First-principles data

GGA-PBEsol gives BaZrIr (P4/nmm) a density of electronic states g(E) within roughly 0.2 eV on either side of the Fermi level of 0.975 states/eV per atom, an isotropic shear modulus μ (Hill approximation) of 18.59 GPa, a Young's modulus (Voigt–Reuss–Hill average) of 49.68 GPa, an elastic tensor component C$_{11}$ of 117.6 GPa, an elastic tensor component C$_{12}$ of 52.15 GPa and an elastic tensor component C$_{13}$ of 38.70 GPa.